Calculated properties

According to r²SCAN, tetragonal IrO2 (iridium oxide) (P4_2/mnm, No. 136) (rutile-type, (110)[001] shear, all other stress components relaxed) has a bond distance r_Ir–O (bond with the largest elongation, shear strain 17.5%) of 2.012 Å, a bond distance r_Ir–O (bond with the largest elongation, shear strain 21%) of 2.036 Å, a bond distance r_Ir–O (bond with the largest elongation, shear strain 24.5%) of 2.064 Å and a bond distance r_Ir–O (bond with the largest elongation, shear strain 28%) of 2.099 Å.